Formula & Case & Functional & Bond length from Ge to the ligand's O on N [Å] & Ge–ligand carbonyl O bond length [angstrom] & d$_{min}$(Ge–OH) [angstrom] & Longest Ge–O(hydroxide) bond length [angstrom] \\
\hline
[Ge(C$_2$H$_3$NO$_2$)(OH)$_3$]⁻ in aqueous solution & trigonal bipyramidal, singlet, ligand bound by 1 O on N and 1 carbonyl O; ligand, in any protonation state: acetohydroxamate & B3LYP-D4/C-PCM with no outer waters & 1.856 & 1.966 & 1.810 & 1.848 \\